First-principles data

As measured, ZnGeN2 (Pna21) has a band gap of 3.2 eV. According to PBEsol, ZnGeN2 (R3m, No. 160) has a calculated bandgap energy of 0.00 eV.
According to RPBE, Ba2PbAs2O8 (P1, No. 1) has a calculated bandgap energy of 3.64 eV.